DFT results

A surface Hf atom (bonded to 4 F and 4 O; 2.2 Å below the adsorbate-free surface's top heavy atom) beside intact adsorbed WF6 on fluorinated monoclinic HfO2(-111) with a surface F density of 18.3 × 10¹⁴ cm⁻² (coverage 0.76 per nm²) was studied in HSE06 ΔSCF on r2SCAN+rVV10 geometries (remark: its lab check passed, but had no case like this; the surface is metastable, as it has a lower form; a bond of the surface opens; less sure for a transition metal in a compound), where its Hf 4f7/2 CLS relative to the substrate component equals 1.06 eV.